Formula	Symmetry	Method	Drude plasma energy ħΩ_p [eV]	rms Fermi velocity ⟨v_F²⟩^(1/2) [×10⁵ m/s]	ρλ [×10⁻¹⁶ Ω m²]	min. plasma freq. [eV]	ħω_p (max) [eV]	Figure of merit ρλ along the optimal transport axis [×10⁻¹⁶ Ω m²]
YNi₂Zn₁₀	Fmmm, no. 69	r2SCAN	4.41	5.29	14.6	4.23	4.50	14.3